Within PBE0-D3(BJ) on r2SCAN+rVV10 geometries, one CO molecule in SiO2 glass (remark: not checked against measurements; a learned potential made the glass) is found to have a median permeation activation energy E_P (5 cells, maximum along the most favorable pathway through the glass, measured from the free gas) of 0.78 eV and a median diffusion activation energy E_D (5 cells, maximum along the most favourable pathway through the glass, measured from the most stable site) of 1.08 eV.
Sc3OsC4 in Immm (r2SCAN structure, axes a < b < c) was studied in LAK + Boltzmann transport with a constant mean free path (remark: the same calculation in r2SCAN missed its lab check; the mean Hall coefficient's sign depends on the scattering that is assumed; so anisotropic that a polycrystal's value can lie far from the mean), where its ordinary Hall coefficient for B ∥ a and ω_cτ ≪ 1 at 295 K (R_H < 0 for electrons) equals -1.78 ×10⁻¹⁰ m³/C, its low-field ordinary Hall constant at 295 K for a field applied along the b direction (positive if hole-like) equals 3.11 ×10⁻¹⁰ m³/C, its ordinary weak-field Hall coefficient at 295 K with the field along the c axis (negative for electron-like carriers) equals -2.47 ×10⁻¹⁰ m³/C and its orientationally averaged weak-field ordinary Hall coefficient at 295 K equals -0.382 ×10⁻¹⁰ m³/C.
A Zn atom (bonded to 4 O; 3.26 Å from the defect) at interstitial H (charge -1; as H on metal; nearest metals Zn at 1.7 Å, Zn at 1.7 Å, Zn at 2.9 Å, In at 2.9 Å and Zn at 3.1 Å) in a-InZnO (In:Zn = 1:3) was studied in LAK on r2SCAN geometries (remark: such values missed their lab check; a learned potential made the glass; usually not the lowest form at this charge), where its ⁶⁷Zn NMR quadrupolar coupling parameter C_Q equals -13.4 MHz.
The reaction H* + H* → H2(g) (recombinative desorption) at the two atoms of one dimer (Ge-H and Ge-H) on H-covered Si(001)-2×1 (2.36 nm² cell) was studied in r2SCAN+rVV10 (remark: this method missed its lab check on barriers), where its forward activation energy equals 2.28 eV and its reverse activation barrier measured from the adsorbed final state equals 0.80 eV.
Within r2SCAN+rVV10, the Al(111) surface carrying 29.0 adsorbed hydrogen atoms per nm², with no termination before adsorption (A = 0.83 nm² per surface cell) (remark: a rebuilt layer, which a real surface needn't reach) is found to have a pre-modification average Al–Al back-bond distance (bonds that remain unbroken) at surface Al sites that bind 1 added H of 2.830 Å and a mean d(Al–Al) of intact back bonds, post-modification, surface Al with 1 added H of 2.854 Å.
Within DFT-LDA, ZrO2:(Al,Ta) in the polar Pca2₁ phase, on 3.12% and 3.12% of cation sites respectively (cell relaxed to zero stress, single Zr30AlTaO64 SQS, lowest-energy polarization inversion path found with no imposed uniformity, 32 f.u.) (remark: not checked against measurements) is found to have a ferroelectric switching energy barrier of 20.4 meV per formula unit.
the gas-phase reaction AlH2(acac) → AlH(CH3C(O)CHC(CH2)O) + H2 (acac: acetylacetonate) was studied in ωB97M(2)//PBE0-D3(BJ) (remark: the same calculation in ωB97M-V missed its lab check on main-group barriers), where its enthalpy of activation at 298 K for a single step equals 199.4 kJ/mol.
The etch step (*Si)3Si• + CH3F(g) → (*Si)3SiF + CH3(g) (the dangling bond taking F from CH3F) on Si(111) terminated with one F per outermost Si atom (A = 1.15 nm² per surface cell) was studied in r2SCAN+rVV10, where its new silicon–fluorine bond length in the product equals 1.60 Å.
polar orthorhombic (Pca21) ZrO2 with Ba on 3.12% of the cation sites and compensating vacancies on 1.56% of the O sites ((111) film at -3% biaxial strain, one quasi-random Zr31BaO63 cell) was studied in r2SCAN+rVV10 (remark: not checked against measurements), where its a lattice parameter equals 5.223 Å, its cell parameter b equals 5.009 Å and its cell length c equals 5.052 Å.
An H atom (of a hydroxyl; nearest O at 0.968 and 2.38 Å; its O has Ga at 1.95 Å (which has 4 O), Zn at 2.07 Å (5 O), Zn at 2.36 Å (5 O)) at interstitial H (charge +1; as a hydroxyl; nearest metals Ga at 2.3 Å, Zn at 2.6 Å, Zn at 2.9 Å, Zn at 3.6 Å and Zn at 3.6 Å) in amorphous InGaZnO4 of low density (5.53 g/cm³) was studied in LAK on r2SCAN geometries (remark: such values missed their lab check, which had only other elements; a learned potential made the glass; includes a lasting rearrangement of the glass), where its quadrupolar coupling C_Q(²H) equals 0.298 MHz and its quadrupolar asymmetry parameter η_Q equals 0.03.
Within RPA@r2SCAN on r2SCAN+rVV10 geometries, polar orthorhombic (Pca21) HfO2 ((001) film at +1% biaxial strain, uniform polarization reversal with oxygen crossing the cation planes, through Pbcm) (remark: not checked against measurements) is found to have a ferroelectric switching energy barrier of 177.9 meV per formula unit.
Within HSE06 on r2SCAN geometries, a Zn atom (neighbours O at 1.89, 1.92, 2.10, 2.23 and 2.31 Å; nearest metal Ga at 2.78 Å; 6.88 Å from the defect) at an O vacancy holding one H (charge 0; as H on metal; the missing O was bonded to 2 Ga and 1 Zn; nearest metals Zn at 1.6 Å, Ga at 1.8 Å, Zn at 3.0 Å, Ga at 3.0 Å and Zn at 3.4 Å) in amorphous Ga-Zn oxide (Ga:Zn = 1:2) (remark: a learned potential made the glass; this form is never the stable one in HSE06) is found to have a spin-up minus spin-down s-electron count in the atomic PAW sphere of -0.002 electrons, a l = 1 projected spin population in the atom's PAW augmentation sphere of -0.001 electrons and a d contribution to the atomic spin moment inside the PAW sphere of 0.001 electrons.